We ran r2SCAN+rVV10 on trigonal Fe2Te in P-3m1 and found that its bulk modulus is 42 GPa. We ran DFT-r2SCAN on tetragonal Ba2InGa3Ge4 in P-4m2 and found that its bulk modulus is 52 GPa. When Cs2Mg(H2P2O7)2·2H2O in P-1 is calculated with DFT-r2SCAN, the bulk modulus is 25 GPa. We ran DFT-r2SCAN on trigonal Ti8Ga4C3N in P-3m1 and found that its bulk modulus is 155 GPa. We ran DFT-r2SCAN on tetragonal NdRhIn5 in P4/mmm and found that its bulk modulus is 77 GPa. When KCdCl3 in Pnma is calculated with r2SCAN+rVV10, the bulk modulus is 27 GPa. We ran DFT-r2SCAN on hexagonal MnRhGe in P-62m and found that its bulk modulus is 160 GPa. We ran DFT-r2SCAN on omeiite (OsAs2) in Pnnm and found that its bulk modulus is 181 GPa. When orthorhombic Ca3Ni3Zn in Cmcm is calculated with DFT-r2SCAN, the bulk modulus is 60 GPa. We ran DFT-r2SCAN on β-Gd2B4O9 and found that its bulk modulus is 159 GPa. We ran DFT-r2SCAN on tetragonal LaIrPN in P4/nmm and found that its bulk modulus is 185 GPa. We ran DFT-r2SCAN on cubic spinel zinc indate and found that its bulk modulus is 157 GPa.